Calculated properties

formula; system; functional; remark; result
reaction Cr(C6H6)(CO)2(g) + e⁻ → Cr(C6H6)(CO)⁻(g) + CO(g); -; r2SCAN-D4//ωB97X-D3(BJ); "not checked against measurements; a ground state's spin is unsure"; 0 K thermochemical threshold energy 1.56 eV
amorphous gallium zinc oxide with an atomic Ga:Zn ratio of 2:1; "O atom (bonded to 2 Ga and 2 Zn; 3.39 Å from the defect) at an O vacancy (charge +2; the missing O was bonded to 2 Ga and 1 Zn; nearest metals Ga at 1.9 Å, Ga at 2.1 Å, Zn at 2.5 Å, Ga at 3.4 Å and Ga at 3.5 Å)"; LAK on r2SCAN geometries; "such values missed their lab check; a learned potential made the glass"; C_Q (e²qQ/h) of ¹⁷O 1.05 MHz
gas-phase dissociation CrO2(NMe2)2 → CrO2(NMe2) + NMe2; -; B2GP-PLYP-D3(BJ)//ωB97X-D3(BJ); "not checked against measurements; the double hybrid and the other functionals disagree; spin-contaminated"; 0 K bond dissociation energy 4.42 eV
O_N-doped cubic BN (F-43m) at 6.25% N-site occupancy (5.3×10^21 cm^-3); periodic array of neutral dopants, at the undoped r2SCAN lattice, no spin-orbit coupling; LAK on r2SCAN geometries; not checked against measurements; impurity scattering potential for electrons (rms matrix element times cell volume) at q = 1.74 Å⁻¹ and 0.00 eV from the conduction band edge 86 eV Å³